* YCo4Sn6 [I-42m]: GGA-PBEsol cell volume per atom 18.4 Å3/atom
* Pd6CuAs [C2/m], Au substituting for Cu, 1 in 4: r²SCAN substitutional energy 0.94 eV
* CsCdAs (cesium cadmium arsenide) [P4/nmm, tetragonal]: GGA-PBEsol bulk modulus K 22 GPa
* TiTaNbMo6 [Fmm2], (010) surface, 13.3 Å film: r²SCAN near-Fermi-level density of states (DOS, window half-width ≈ 0.2 eV) 0.793 states/eV per atom
* K2Sn3Te5 [C2/m], (100) surface, 20.4 Å film: DFT-LDA (remark: doubtful: it includes the strain energy of another functional's geometry) E$_{surf}$ 0.22 J/m2
* W2MoCo3 [Pmm2], (110) surface, 4.3 Å film: SOGGA near-Fermi-level density of states (DOS, window half-width ≈ 0.2 eV) 1.145 states/eV per atom
* Sc5Pt4Sn [P4/mmm], (101) surface, 12.8 Å film: r²SCAN work function 3.90 eV
* intermetallic ScIrCoIn [F$\bar{4}$3m, cubic], (110) surface plane, d$_{slab}$ = 4.4 Å: PBEsol+DMFT largest long-lived d-shell local moment in the paramagnetic state 0.852 μ_B, largest unscreened (instantaneous) d-shell local moment 1.569 μ_B, m*/m$_{band}$ 2.167
* Sn$_2$Si$_9$C [P3m1, trigonal]: OFR2 near-Fermi-level density of states (DOS, window half-width ≈ 0.4 eV) 0.162 states/eV per atom
* LuScInF$_7$ (lutetium scandium indium fluoride) [Immm, orthorhombic]: DFT-LDA hole conductivity effective mass (directional harmonic mean) 3.059 m₀
* intermetallic ScZrTiAl [P4/nmm, tetragonal], V$_\text{Zr}^{0}$, 32-site supercell: r2SCAN+SOC near-Fermi-level density of states (DOS, window half-width ≈ 0.4 eV) 1.052 states/eV per atom
* Sr$_2$NbN$_3$ (strontium niobium nitride) [C2/c, monoclinic], (001) surface plane, d$_{slab}$ = 6.2 Å: r²SCAN electron affinity (EA) 1.99 eV
* intermetallic Ag$_2$Zn$_3$Ga$_2$ [C2/m, monoclinic], (100) surface plane, d$_{slab}$ = 8.6 Å: r2SCAN+SOC work function 4.33 eV
* Mg$_2$AuGaSe$_4$ (magnesium gold gallium selenide) [I$\bar{4}$2m, tetragonal], (100) surface plane, d$_{slab}$ = 5.9 Å: GGA-PBEsol electron affinity (EA) 4.40 eV
* CrB-type SrGe [Cmcm], (001) surface, 14.5 Å film: r²SCAN (remark: doubtful) work function 2.86 eV
* intermetallic BaPd$_2$Au$_4$ [I4/mmm, tetragonal]: r²SCAN (remark: doubtful: the k-mesh, or the interpolation on it, may be too coarse) near-Fermi-level density of states (DOS, window half-width ≈ 0.4 eV) 0.360 states/eV per atom